When a sheet of In3Al2GaSe6 is calculated with SevenNet-0 (machine-learned potential) (remark: doubtful: the cell and its end members may not have kept one structure), the energy of mixing from InGaSe2 and InAlSe2 as such sheets is -3.050 meV/atom.
We ran HSE06 on an atomically thin sheet of Ga2AlIn3Se6 (remark: doubtful: it includes the strain energy of another functional's geometry) and found that its energy of mixing from InGaSe2 and InAlSe2 as such sheets is -2.718 meV/atom.